Simulation summary

Q: What does AMSET without the carriers' screening of phonons (r²SCAN's bands fitted to HSE06's, without spin-orbit coupling) give for half-Heusler NiScSb (temperature: 300, bands: hse06, carriers: holes, doping: 19)?
A: The Seebeck coefficient calculated with AMSET at 300 K and a hole concentration of 10¹⁹ cm⁻³ is 290 uV/K, the AMSET power factor S²σ at optimal hole doping at 300 K is 40.7 μW/(cm K²), the peak thermoelectric power factor (PF) for holes along the most favorable axis calculated with AMSET at 300 K is 40.7 μW/(cm K²), the ratio of the maximum p-type power factor along the best axis to the worst-axis power factor at the same carrier concentration (AMSET, 300 K) is 1.0 and the ZT_max (p-type, T = 300 K, κ_ph assumed) is 0.74.